Calculated properties

According to r2SCAN+rVV10, Ge2SbInTe5 (No. 156) (ordered P3m1 structure with 40% unlike-atom pairs) has a lattice constant a of 4.237 Å, a lattice constant c of 17.00 Å, a density of 6.407 g/cm³ and a mean distance to the nearest neighbour of 2.921 Å. As measured, Ge2SbInTe5 (trigonal, P-3m1) has a density of 6.4356 g/cm³ (X-ray density from lattice parameters).

According to PBEsol, ordered In0.2Ga0.4Al0.4As (No. 160) has a lattice constant a of 4.067 Å, a lattice constant c of 49.93 Å, a density of 4.756 g/cm³ and a mean distance to the nearest neighbour of 2.468 Å.

At the PBEsol level, TiHfCN (No. 166) (-1% strain applied along the [11-20] axis) shows a lattice constant a of 3.126 Å, a lattice constant c of 30.52 Å, a density of 9.795 g/cm³, a mean distance to the nearest neighbour of 2.177 Å, a shortest distance from C to its first shell of neighbours of 2.176 Å and a longest distance from C to its first shell of neighbours of 2.228 Å.

According to PBE, high cristobalite (SiO2) has a lattice constant a of 7.461 Å, a density of 1.921 g/cm³ and a mean distance to the nearest neighbour of 1.615 Å. Experiment gives it a = 7.12 Å (high cristobalite, high-temperature form) and a density of 2.2 g/cm³ (β-cristobalite (high), high-temperature phase).

At the PBEsol level, PtPd2NiSi4 (P4mm) (-3.6% biaxial strain in the (001) plane) shows a lattice constant a of 3.192 Å, a lattice constant c of 10.16 Å, a density of 9.284 g/cm³, a mean distance to the nearest neighbour of 2.404 Å, a shortest distance from Pd to its first shell of neighbours of 2.429 Å and a longest distance from Pd to its first shell of neighbours of 2.871 Å.

At the rVV10 level, GeBi3InTe7 (No. 156) (P = 2 GPa) shows a lattice constant a of 4.374 Å, a lattice constant c of 23.49 Å, a density of 7.286 g/cm³, a mean distance to the nearest neighbour of 3.056 Å, a shortest distance from Ge to its first shell of neighbours of 3.007 Å and a longest distance from Ge to its first shell of neighbours of 3.028 Å.

According to PBE+D3(BJ), HfSn3S7Se (Pm) (-1% uniaxial strain along [100]) has a lattice constant a of 6.320 Å, a lattice constant b of 3.666 Å, a lattice constant c of 11.75 Å, a density of 5.111 g/cm³, a mean distance to the nearest neighbour of 2.567 Å and a shortest distance from S to its first shell of neighbours of 2.506 Å.

At the LDA level, ordered Sn0.75Si0.25S2 (No. 166) shows a lattice constant a of 7.261 Å, a lattice constant c of 16.75 Å, a density of 4.172 g/cm³ and a mean distance to the nearest neighbour of 2.421 Å.

According to PBEsol, ZrMoCN (No. 164) (+3% (0001) biaxial strain) has a lattice constant a of 3.115 Å, a lattice constant c of 11.15 Å, a density of 7.555 g/cm³, a mean distance to the nearest neighbour of 2.242 Å, a shortest distance from Zr to its first shell of neighbours of 2.317 Å and a longest distance from Zr to its first shell of neighbours of 2.356 Å.

At the PBE level, MgZn3Cd2O6 (Cm) (+2% biaxial strain in the (100) plane) shows a lattice constant a of 12.24 Å, a lattice constant b of 3.464 Å, a lattice constant c of 8.191 Å, a density of 5.356 g/cm³, a mean distance to the nearest neighbour of 2.045 Å and a shortest distance from Cd to its first shell of neighbours of 2.205 Å.

At the PBE+D3(BJ) level, ordered InSe0.5S0.5 (No. 187) (-0.75% (0001) biaxial strain) shows a lattice constant a of 3.926 Å, a lattice constant c of 16.56 Å, a density of 5.117 g/cm³, a mean distance to the nearest neighbour of 2.591 Å, a shortest distance from S to its first shell of neighbours of 2.546 Å and a longest distance from S to its first shell of neighbours of 2.546 Å.

According to PBEsol, Ca2NH (No. 164) (-3% strain applied along the [0001] axis) has a lattice constant a of 3.468 Å, a lattice constant c of 5.894 Å, a density of 2.575 g/cm³, a mean distance to the nearest neighbour of 2.428 Å, a shortest distance from Ca to its first shell of neighbours of 2.365 Å and a longest distance from Ca to its first shell of neighbours of 2.619 Å.

According to PBEsol, PtAu (P4/mmm) (+1% biaxial strain in the (110) plane) has a lattice constant a of 2.804 Å, a lattice constant c of 4.072 Å, a density of 20.34 g/cm³, a mean distance to the nearest neighbour of 2.804 Å, a shortest distance from Au to its first shell of neighbours of 2.804 Å and a longest distance from Au to its first shell of neighbours of 2.860 Å.

According to PBE, Nb4Co2C (No. 227) has a lattice constant a of 11.71 Å. Experimentally, Nb4Co2C (Fd-3m) has a = 11.63 Å (eta (filled Ti2Ni type)).

At the PBEsol level, Mg3PSb (No. 156) shows a lattice constant a of 4.353 Å, a lattice constant c of 6.846 Å, a density of 3.335 g/cm³, a mean distance to the nearest neighbour of 2.697 Å, a shortest distance from Sb to its first shell of neighbours of 2.758 Å and a longest distance from Sb to its first shell of neighbours of 3.052 Å.

At the PBEsol level, CuPt-ordered In2PAs (R3m) shows a lattice constant a of 4.231 Å, a lattice constant c of 20.74 Å, a density of 5.199 g/cm³, a mean distance to the nearest neighbour of 2.570 Å, a shortest distance from P to its first shell of neighbours of 2.549 Å and a longest distance from P to its first shell of neighbours of 2.573 Å.